Simulation summary

formula & space group & system & functional & remark & result \\
\hline
La5RuPb3 & P63/mcm & r2SCAN structure & HSE06 hybrid DFT & - & ρλ along the a axis at constant λ 69.8 ×10⁻¹⁶ Ω m²; ρλ along the c axis at constant λ 19.4 ×10⁻¹⁶ Ω m²; resistivity times electron mean free path (same λ for all states, from the directional mean of the conductivity) 37.4 ×10⁻¹⁶ Ω m² \\
WTe$_2$ & Pmn2$_1$ & r2SCAN-optimized geometry with lattice parameters a < b < c & LAK & without dispersion, so weakly bound layers or chains may lie too far apart; its Fermi surface is small, so slight doping could change this greatly & ρλ along the a axis at constant λ 189 ×10⁻¹⁶ Ω m²; ρλ along the b axis at constant λ 178 ×10⁻¹⁶ Ω m²; ρλ along the c axis at constant λ 924 ×10⁻¹⁶ Ω m²; resistivity times electron mean free path (same λ for all states, from the directional mean of the conductivity) 251 ×10⁻¹⁶ Ω m² \\
Pd$_5$La & P6/mmm & r2SCAN-relaxed structure & r2SCAN meta-GGA & - & ρλ along the a axis at constant λ 15.2 ×10⁻¹⁶ Ω m²; ρλ along the c axis at constant λ 8.25 ×10⁻¹⁶ Ω m²; resistivity times electron mean free path (same λ for all states, from the directional mean of the conductivity) 11.9 ×10⁻¹⁶ Ω m² \\
Rh$_3$V & Pm-3m & r2SCAN-relaxed structure & LAK & - & ρ₀λ product (constant mean free path approximation) 9.41 ×10⁻¹⁶ Ω m² \\
B19 IrMo & - & - & HSE06 hybrid DFT & not checked against measurements & ρλ along the a axis at constant λ 6.60 ×10⁻¹⁶ Ω m²; ρλ along the b axis at constant λ 6.14 ×10⁻¹⁶ Ω m²; ρλ along the c axis at constant λ 8.62 ×10⁻¹⁶ Ω m²; (ρ₀λ)_avg, average over transport directions, constant mean free path 6.97 ×10⁻¹⁶ Ω m² \\
CuHfSi & Pnma & crystal structure from r2SCAN, cell edges b, a, c in order of increasing length & r²SCAN+SOC & - & ρλ along the a axis at constant λ 14.1 ×10⁻¹⁶ Ω m²; ρλ along the b axis at constant λ 21.4 ×10⁻¹⁶ Ω m²; ρλ along the c axis at constant λ 23.7 ×10⁻¹⁶ Ω m²; resistivity times electron mean free path (same λ for all states, from the directional mean of the conductivity) 18.8 ×10⁻¹⁶ Ω m² \\
Cu$_2$CaSi$_2$ & I4/mmm & - & TASK & not checked against measurements & ρλ along the a axis at constant λ 14.0 ×10⁻¹⁶ Ω m²; ρλ along the c axis at constant λ 10.1 ×10⁻¹⁶ Ω m²; (ρ₀λ)_avg, average over transport directions, constant mean free path 12.4 ×10⁻¹⁶ Ω m² \\
ReZrSi & P-62m & r2SCAN-relaxed structure & r2SCAN meta-GGA & - & ρλ along the a axis at constant λ 61.9 ×10⁻¹⁶ Ω m²; ρλ along the c axis at constant λ 20.7 ×10⁻¹⁶ Ω m²; resistivity times electron mean free path (same λ for all states, from the directional mean of the conductivity) 37.2 ×10⁻¹⁶ Ω m² \\
ScNiAl$_2$ & Cmcm & r²SCAN meta-GGA geometry, axes labelled b, c, a from longest to shortest & r2SCAN meta-GGA & - & ρλ along the a axis at constant λ 11.7 ×10⁻¹⁶ Ω m²; ρλ along the b axis at constant λ 16.3 ×10⁻¹⁶ Ω m²; ρλ along the c axis at constant λ 24.2 ×10⁻¹⁶ Ω m²; resistivity times electron mean free path (same λ for all states, from the directional mean of the conductivity) 15.9 ×10⁻¹⁶ Ω m² \\
Mo$_5$SiB$_2$ T2 phase & - & r2SCAN-relaxed structure & r2SCAN meta-GGA & - & ρλ along the a axis at constant λ 11.1 ×10⁻¹⁶ Ω m²; ρλ along the c axis at constant λ 8.64 ×10⁻¹⁶ Ω m²; resistivity times electron mean free path (same λ for all states, from the directional mean of the conductivity) 10.2 ×10⁻¹⁶ Ω m² \\
CaSb$_2$ & P2$_1$/m & crystal structure from r2SCAN, cell edges b, a, c in order of increasing length & DFT (PBEsol) & without dispersion, so weakly bound layers or chains may lie too far apart & resistivity times electron mean free path (same λ for all states, from the directional mean of the conductivity) 49.5 ×10⁻¹⁶ Ω m² \\
Sr & Im-3m & r2SCAN structure & r2SCAN meta-GGA & - & ρ₀λ product (constant mean free path approximation) 25.8 ×10⁻¹⁶ Ω m² \\
CuBa & P6$_3$/mmc & r2SCAN-relaxed structure & DFT (PBEsol) & without dispersion, so weakly bound layers or chains may lie too far apart & ρλ along the a axis at constant λ 31.1 ×10⁻¹⁶ Ω m²; ρλ along the c axis at constant λ 35.4 ×10⁻¹⁶ Ω m²; resistivity times electron mean free path (same λ for all states, from the directional mean of the conductivity) 32.4 ×10⁻¹⁶ Ω m² \\
CuZr$_2$ & C2/m & r²SCAN geometry, b < c < a setting & r²SCAN+SOC & - & resistivity times electron mean free path (same λ for all states, from the directional mean of the conductivity) 15.7 ×10⁻¹⁶ Ω m² \\
L12 Rh$_3$Nb & - & - & RPBE & not checked against measurements & ρ₀λ product (constant mean free path approximation) 9.44 ×10⁻¹⁶ Ω m² \\
B19 RhMo & - & - & r2SCAN meta-GGA & not checked against measurements; the phonons aren't converged; the lattice has imaginary phonons at 295 K in one or more functionals & ρλ along the a axis at constant λ 6.66 ×10⁻¹⁶ Ω m²; ρλ along the b axis at constant λ 5.27 ×10⁻¹⁶ Ω m²; ρλ along the c axis at constant λ 7.49 ×10⁻¹⁶ Ω m²; (ρ₀λ)_avg, average over transport directions, constant mean free path 6.33 ×10⁻¹⁶ Ω m² \\
Y$_3$Ge$_4$ & Cmcm & r2SCAN-optimized geometry with lattice parameters a < b < c & r²SCAN+SOC & - & ρλ along the a axis at constant λ 24.6 ×10⁻¹⁶ Ω m²; ρλ along the b axis at constant λ 39.6 ×10⁻¹⁶ Ω m²; ρλ along the c axis at constant λ 27.3 ×10⁻¹⁶ Ω m²; resistivity times electron mean free path (same λ for all states, from the directional mean of the conductivity) 29.3 ×10⁻¹⁶ Ω m² \\
Ga$_2$Nb$_3$ & P4/mbm & r2SCAN-relaxed structure & DFT (PBEsol) & - & ρλ along the a axis at constant λ 23.9 ×10⁻¹⁶ Ω m²; ρλ along the c axis at constant λ 11.5 ×10⁻¹⁶ Ω m²; resistivity times electron mean free path (same λ for all states, from the directional mean of the conductivity) 17.6 ×10⁻¹⁶ Ω m² \\
Heusler AlScPd$_2$ & Fm-3m & r2SCAN-relaxed structure & LAK & the lattice has imaginary phonons at 295 K in one or more functionals & ρ₀λ product (constant mean free path approximation) 9.58 ×10⁻¹⁶ Ω m² \\
CuS$_2$ & Pnnm & - & HSE06 hybrid DFT & not checked against measurements & ρλ along the a axis at constant λ 9.63 ×10⁻¹⁶ Ω m²; ρλ along the b axis at constant λ 14.9 ×10⁻¹⁶ Ω m²; ρλ along the c axis at constant λ 13.3 ×10⁻¹⁶ Ω m²; (ρ₀λ)_avg, average over transport directions, constant mean free path 12.2 ×10⁻¹⁶ Ω m² \\
Pb$_3$AgZr$_5$ & P6$_3$/mcm & r2SCAN-relaxed structure & HSE06 hybrid DFT & - & ρλ along the a axis at constant λ 49.7 ×10⁻¹⁶ Ω m²; ρλ along the c axis at constant λ 10.8 ×10⁻¹⁶ Ω m²; resistivity times electron mean free path (same λ for all states, from the directional mean of the conductivity) 22.6 ×10⁻¹⁶ Ω m² \\
Rh$_3$Ti & Pm-3m & r2SCAN-relaxed structure & LAK & - & ρ₀λ product (constant mean free path approximation) 7.26 ×10⁻¹⁶ Ω m² \\
LaMgCu2 & P63/mmc & r2SCAN structure & r²SCAN+SOC & - & ρλ along the a axis at constant λ 10.7 ×10⁻¹⁶ Ω m²; ρλ along the c axis at constant λ 24.2 ×10⁻¹⁶ Ω m²; resistivity times electron mean free path (same λ for all states, from the directional mean of the conductivity) 13.1 ×10⁻¹⁶ Ω m² \\
cubic perovskite NiCaH$_3$ & - & r2SCAN-relaxed structure & DFT (PBEsol) & - & ρ₀λ product (constant mean free path approximation) 13.3 ×10⁻¹⁶ Ω m² \\
Cd$_3$Y & Fm-3m & r2SCAN-relaxed structure & DFT (PBEsol) & - & ρ₀λ product (constant mean free path approximation) 15.3 ×10⁻¹⁶ Ω m² \\
Chevrel phase Mo$_6$CdS$_8$ & - & r2SCAN-relaxed structure & r²SCAN+SOC & - & ρλ along the a axis at constant λ 34.8 ×10⁻¹⁶ Ω m²; ρλ along the c axis at constant λ 30.2 ×10⁻¹⁶ Ω m²; resistivity times electron mean free path (same λ for all states, from the directional mean of the conductivity) 33.1 ×10⁻¹⁶ Ω m² \\
NiAs-type NbS & - & r2SCAN-relaxed structure & r2SCAN meta-GGA & the lattice has imaginary phonons at 295 K in one or more functionals & ρλ along the a axis at constant λ 7.63 ×10⁻¹⁶ Ω m²; ρλ along the c axis at constant λ 8.54 ×10⁻¹⁶ Ω m²; resistivity times electron mean free path (same λ for all states, from the directional mean of the conductivity) 7.91 ×10⁻¹⁶ Ω m² \\
Fe2P-type Pt$_2$Ge & P-62m & r2SCAN-relaxed structure & r²SCAN+SOC & - & ρλ along the a axis at constant λ 28.4 ×10⁻¹⁶ Ω m²; ρλ along the c axis at constant λ 15.2 ×10⁻¹⁶ Ω m²; resistivity times electron mean free path (same λ for all states, from the directional mean of the conductivity) 22.0 ×10⁻¹⁶ Ω m² \\
Zr$_5$Sb$_4$ & P6$_3$/mcm & r2SCAN-relaxed structure & r²SCAN+SOC & - & ρλ along the a axis at constant λ 27.3 ×10⁻¹⁶ Ω m²; ρλ along the c axis at constant λ 13.0 ×10⁻¹⁶ Ω m²; resistivity times electron mean free path (same λ for all states, from the directional mean of the conductivity) 20.0 ×10⁻¹⁶ Ω m² \\
L12 LuAl$_3$ & - & - & LAK & not checked against measurements & ρ₀λ product (constant mean free path approximation) 13.3 ×10⁻¹⁶ Ω m² \\
InPtLu & P-62m & r2SCAN-relaxed structure & DFT (PBEsol) & - & ρλ along the a axis at constant λ 22.2 ×10⁻¹⁶ Ω m²; ρλ along the c axis at constant λ 9.32 ×10⁻¹⁶ Ω m²; resistivity times electron mean free path (same λ for all states, from the directional mean of the conductivity) 15.2 ×10⁻¹⁶ Ω m² \\
IrScGe & Pnma & crystal structure from r2SCAN, cell edges b, a, c in order of increasing length & DFT (PBEsol) & - & ρλ along the a axis at constant λ 53.2 ×10⁻¹⁶ Ω m²; ρλ along the b axis at constant λ 35.6 ×10⁻¹⁶ Ω m²; ρλ along the c axis at constant λ 37.6 ×10⁻¹⁶ Ω m²; resistivity times electron mean free path (same λ for all states, from the directional mean of the conductivity) 40.8 ×10⁻¹⁶ Ω m² \\